Calculated properties

LDA (VWN) run on SnZrS3Se (P3m1, #156), under 3 GPa finished: computed Eg = 0.22 eV
RPBE run on ordered Hf0.4Zr0.6C (R-3m, #166), biaxial ε∥ = +1%, (10-10) plane finished: computed Eg = 0.00 eV